## IrO₂ (P4₂/mnm, no. 136), fluorine interstitial, under 1 bar each of HF and H2, if no compound forms
r²SCAN+rVV10 on rescaled r²SCAN geometries results
remark: not checked against measurements
log₁₀ ceq (dissolved F atoms per host atom, T = 100 °C): -65.1
log₁₀ ceq (dissolved F atoms per host atom, T = 400 °C): -38.2
log₁₀ ceq (dissolved F atoms per host atom, T = 800 °C): -25.6